crystal, space group, functional, remark, ΔH_f [eV/atom]
NbMo2Se4Te2, "P3m1, no. 156", LDA, doubtful: it includes the strain energy of another functional's geometry, -0.6
AuCd2InS4, "I-42m, no. 121", HSE, -, -0.6
CuNi, "Pmma, no. 51", HSE, "doubtful: a missing or small moment may come from starting with too little spin, or none", 0.2
Sr2PtGe, "R3m, no. 160", r²SCAN, -, -0.8
ZnY2Cu2, "P4/mbm, no. 127", HSE, doubtful: it includes the strain energy of another functional's geometry, -0.3
Ru4Si3Ge3, "C222, no. 21", MS1, doubtful: it includes the strain energy of another functional's geometry, -0.4
MgCd5Se2Te4, "P3m1, no. 156", GAM, -, -0.4
PbCd2Se3, C2/c, r²SCAN-L, doubtful: it includes the strain energy of another functional's geometry, -0.6
ZrPtGe2, P4/nmm, HSE, doubtful: it includes the strain energy of another functional's geometry, -0.7
K3NbSe2Te2, "Fmm2, no. 42", PET-OMat-S (machine-learned potential), -, -1.0
Al3B5N5P3, "P3m1, no. 156", rev-vdW-DF2, -, -0.3
Mg2ZrAu2Ga2, R-3m, SCAN+rVV10, -, -0.7
NbW3C4, "Fmm2, no. 42", r²SCAN+rVV10, doubtful: it includes the strain energy of another functional's geometry, -0.2
Zr3As, I-4, BEEF-vdW, -, -0.7
Y5Te7, "C2/m, no. 12", GAM, doubtful: it includes the strain energy of another functional's geometry, -0.9
Nb2V2C3, "C2/m, no. 12", optB88-vdW, doubtful: it includes the strain energy of another functional's geometry, -0.7